Formula & Symmetry & System & Theory & Remark & Result \\
\hline
Ho(SeO3)Cl & Pnma & at 600 K & r2SCAN & - & phonon thermal conductivity along the a axis 0.67 W m⁻¹ K⁻¹; lattice thermal conductivity along the b axis 1.8 W m⁻¹ K⁻¹; κ$_{lat}$ (c axis) 1.1 W m⁻¹ K⁻¹ \\
cubic molybdenum dioxide & Fm-3m & temperature: 300 K & r2SCAN+U & - & lattice thermal conductivity 41 W m⁻¹ K⁻¹; phonon thermal conductivity of the isotopically pure crystal 43 W m⁻¹ K⁻¹; lattice thermal conductivity of a polycrystal with 100 nm grains 23 W m⁻¹ K⁻¹; phonon thermal diffusivity 14 mm²/s; isochoric heat capacity per unit volume 2.92 MJ/(m³ K); mode-heat-capacity-weighted average anharmonic linewidth as a percentage of frequency 1.1 \\
trigonal AlSiS$_3$ & P-31m & temperature: 600 K & r2SCAN+rVV10 & - & lattice thermal conductivity 6.1 W m⁻¹ K⁻¹; phonon thermal conductivity of the isotopically pure crystal 6.1 W m⁻¹ K⁻¹; lattice thermal conductivity of a polycrystal with 100 nm grains 4.6 W m⁻¹ K⁻¹; phonon thermal diffusivity 3.0 mm²/s; isochoric heat capacity per unit volume 2.01 MJ/(m³ K); mode-heat-capacity-weighted average anharmonic linewidth as a percentage of frequency 2.8 \\
Ca2HfZrN4 & P2/m & at 300 K & r2SCAN & - & phonon thermal conductivity along the a axis 10 W m⁻¹ K⁻¹; lattice thermal conductivity along the b axis 11 W m⁻¹ K⁻¹; κ$_{lat}$ (c axis) 7.0 W m⁻¹ K⁻¹ \\
orthorhombic NbAg$_3$Te$_2$S$_2$ & Cmm2 & temperature: 300 K & r2SCAN+rVV10 & - & phonon thermal conductivity along the a axis 1.9 W m⁻¹ K⁻¹; lattice thermal conductivity along the b axis 2.2 W m⁻¹ K⁻¹; κ$_{lat}$ (c axis) 2.1 W m⁻¹ K⁻¹ \\
MnPtSe4 & C2/m & at 300 K & r2SCAN+rVV10 & - & lattice thermal conductivity 14 W m⁻¹ K⁻¹; phonon thermal conductivity of the isotopically pure crystal 14 W m⁻¹ K⁻¹; lattice thermal conductivity of a polycrystal with 100 nm grains 8.4 W m⁻¹ K⁻¹; phonon thermal diffusivity 7.4 mm²/s; isochoric heat capacity per unit volume 1.84 MJ/(m³ K); mode-heat-capacity-weighted average anharmonic linewidth as a percentage of frequency 0.54 \\
orthorhombic palladium tetrafluoride & Fdd2 & temperature: 300 K & r2SCAN & - & phonon thermal conductivity along the a axis 3.9 W m⁻¹ K⁻¹; lattice thermal conductivity along the b axis 5.2 W m⁻¹ K⁻¹; κ$_{lat}$ (c axis) 2.8 W m⁻¹ K⁻¹ \\
monoclinic W$_2$SmTlO$_8$ & C2/c & temperature: 300 K & r2SCAN & - & lattice thermal conductivity 1.9 W m⁻¹ K⁻¹; phonon thermal conductivity of the isotopically pure crystal 1.9 W m⁻¹ K⁻¹; lattice thermal conductivity of a polycrystal with 100 nm grains 1.6 W m⁻¹ K⁻¹; phonon thermal diffusivity 0.80 mm²/s; isochoric heat capacity per unit volume 2.31 MJ/(m³ K); mode-heat-capacity-weighted average anharmonic linewidth as a percentage of frequency 2.1 \\
orthorhombic GdLiO$_2$ & Pnma & temperature: 300 K & r2SCAN & - & phonon thermal conductivity along the a axis 5.1 W m⁻¹ K⁻¹; lattice thermal conductivity along the b axis 5.1 W m⁻¹ K⁻¹; κ$_{lat}$ (c axis) 3.8 W m⁻¹ K⁻¹ \\
D019 Ir$_3$W & - & temperature: 600 K & r2SCAN & metallic, and in good metals electrons carry most of the heat; by r2SCAN, their part is 41 W/(m K) at 300 K; the lattice part leaves out scattering by electrons, so may be too high & phonon thermal conductivity along the a axis 8.9 W m⁻¹ K⁻¹; lattice thermal conductivity along the b axis 8.9 W m⁻¹ K⁻¹; κ$_{lat}$ (c axis) 15 W m⁻¹ K⁻¹ \\
hexagonal Ru$_2$Rb$_3$Cl$_9$ & P6$_3$/mmc & temperature: 300 K & r2SCAN+rVV10 & - & lattice thermal conductivity 0.65 W m⁻¹ K⁻¹; phonon thermal conductivity of the isotopically pure crystal 0.66 W m⁻¹ K⁻¹; lattice thermal conductivity of a polycrystal with 100 nm grains 0.57 W m⁻¹ K⁻¹; phonon thermal diffusivity 0.42 mm²/s; isochoric heat capacity per unit volume 1.52 MJ/(m³ K); mode-heat-capacity-weighted average anharmonic linewidth as a percentage of frequency 4.3 \\
AgNiAuF6 & P-31c & at 300 K & r2SCAN+U & - & lattice thermal conductivity 1.6 W m⁻¹ K⁻¹; phonon thermal conductivity of the isotopically pure crystal 1.6 W m⁻¹ K⁻¹; lattice thermal conductivity of a polycrystal with 100 nm grains 1.4 W m⁻¹ K⁻¹; phonon thermal diffusivity 0.63 mm²/s; isochoric heat capacity per unit volume 2.59 MJ/(m³ K); mode-heat-capacity-weighted average anharmonic linewidth as a percentage of frequency 4.0 \\
trigonal PdZnTeO$_6$ & P-31c & temperature: 600 K & r2SCAN & - & lattice thermal conductivity 4.4 W m⁻¹ K⁻¹; phonon thermal conductivity of the isotopically pure crystal 4.4 W m⁻¹ K⁻¹; lattice thermal conductivity of a polycrystal with 100 nm grains 3.5 W m⁻¹ K⁻¹; phonon thermal diffusivity 1.3 mm²/s; isochoric heat capacity per unit volume 3.39 MJ/(m³ K); mode-heat-capacity-weighted average anharmonic linewidth as a percentage of frequency 3.0 \\
orthorhombic SbAsTe$_3$ & Pnma & temperature: 300 K & r2SCAN+rVV10 & - & lattice thermal conductivity along the b axis 1.4 W m⁻¹ K⁻¹ \\
tetragonal ZnCu$_2$O$_4$ & I4$_1$/a & temperature: 300 K & r2SCAN & - & lattice thermal conductivity 9.0 W m⁻¹ K⁻¹; phonon thermal conductivity of the isotopically pure crystal 9.1 W m⁻¹ K⁻¹; lattice thermal conductivity of a polycrystal with 100 nm grains 5.6 W m⁻¹ K⁻¹; phonon thermal diffusivity 2.9 mm²/s; isochoric heat capacity per unit volume 3.11 MJ/(m³ K); mode-heat-capacity-weighted average anharmonic linewidth as a percentage of frequency 1.3 \\
Zn3WN4 & Pmn21 & at 300 K & r2SCAN & - & phonon thermal conductivity along the a axis 37 W m⁻¹ K⁻¹; lattice thermal conductivity along the b axis 33 W m⁻¹ K⁻¹; κ$_{lat}$ (c axis) 41 W m⁻¹ K⁻¹ \\
Pb2As3O6Br & P21/m & at 300 K & r2SCAN & - & phonon thermal conductivity along the a axis 0.57 W m⁻¹ K⁻¹; lattice thermal conductivity along the b axis 1.4 W m⁻¹ K⁻¹; κ$_{lat}$ (c axis) 0.35 W m⁻¹ K⁻¹ \\
trigonal germanium nitride & P31c & temperature: 300 K & r2SCAN & - & phonon thermal conductivity along the a axis 39 W m⁻¹ K⁻¹; lattice thermal conductivity along the b axis 39 W m⁻¹ K⁻¹; κ$_{lat}$ (c axis) 59 W m⁻¹ K⁻¹ \\
rhombohedral HgMgSe$_2$ & R3m & temperature: 300 K & r2SCAN+rVV10 & - & lattice thermal conductivity 1.6 W m⁻¹ K⁻¹; phonon thermal conductivity of the isotopically pure crystal 1.6 W m⁻¹ K⁻¹; lattice thermal conductivity of a polycrystal with 100 nm grains 1.3 W m⁻¹ K⁻¹; phonon thermal diffusivity 1.1 mm²/s; isochoric heat capacity per unit volume 1.43 MJ/(m³ K); mode-heat-capacity-weighted average anharmonic linewidth as a percentage of frequency 7.3 \\
trigonal IrHfBiO$_6$ & P-31c & temperature: 600 K & r2SCAN & - & lattice thermal conductivity 1.3 W m⁻¹ K⁻¹; phonon thermal conductivity of the isotopically pure crystal 1.3 W m⁻¹ K⁻¹; lattice thermal conductivity of a polycrystal with 100 nm grains 1.2 W m⁻¹ K⁻¹; phonon thermal diffusivity 0.46 mm²/s; isochoric heat capacity per unit volume 2.90 MJ/(m³ K); mode-heat-capacity-weighted average anharmonic linewidth as a percentage of frequency 6.6 \\
orthorhombic ZnCaSrSbAs & Cmc2$_1$ & temperature: 300 K & r2SCAN+rVV10 & - & lattice thermal conductivity 1.9 W m⁻¹ K⁻¹; phonon thermal conductivity of the isotopically pure crystal 1.9 W m⁻¹ K⁻¹; lattice thermal conductivity of a polycrystal with 100 nm grains 1.4 W m⁻¹ K⁻¹; phonon thermal diffusivity 1.3 mm²/s; isochoric heat capacity per unit volume 1.49 MJ/(m³ K); mode-heat-capacity-weighted average anharmonic linewidth as a percentage of frequency 2.3 \\
tetragonal CdMgGe$_2$As$_4$ & I-4 & temperature: 600 K & r2SCAN+rVV10 & - & lattice thermal conductivity 3.8 W m⁻¹ K⁻¹; phonon thermal conductivity of the isotopically pure crystal 3.8 W m⁻¹ K⁻¹; lattice thermal conductivity of a polycrystal with 100 nm grains 2.1 W m⁻¹ K⁻¹; phonon thermal diffusivity 2.3 mm²/s; isochoric heat capacity per unit volume 1.65 MJ/(m³ K); mode-heat-capacity-weighted average anharmonic linewidth as a percentage of frequency 2.1 \\
Ca3AsCl3 & Pm-3m & at 300 K & r2SCAN+rVV10 & - & lattice thermal conductivity 4.3 W m⁻¹ K⁻¹; phonon thermal conductivity of the isotopically pure crystal 4.4 W m⁻¹ K⁻¹; lattice thermal conductivity of a polycrystal with 100 nm grains 2.8 W m⁻¹ K⁻¹; phonon thermal diffusivity 3.0 mm²/s; isochoric heat capacity per unit volume 1.47 MJ/(m³ K); mode-heat-capacity-weighted average anharmonic linewidth as a percentage of frequency 2.5 \\
ZnBe3O4 & I-42m & at 600 K & r2SCAN & - & phonon thermal conductivity along the a axis 16 W m⁻¹ K⁻¹; lattice thermal conductivity along the b axis 16 W m⁻¹ K⁻¹; κ$_{lat}$ (c axis) 17 W m⁻¹ K⁻¹ \\